{"formula": "bare amorphous HfO2", "case": "recoil ejection of O from the surface, O recoil perpendicular to and away from the surface, outermost site, 2 O–Hf surface bonds, cell area 1.19 nm², 0 K", "xc": "r²SCAN", "remark": "a learned potential made the glass", "mean length of its O-Hf bonds to the surface (before the kick) [Å]": 1.98, "atoms-in-molecules (AIM) charge on the kicked O before the impulse [e]": -1.25, "avg. Bader charge (bonded Hf neighbors, pre-kick) [e]": 2.56}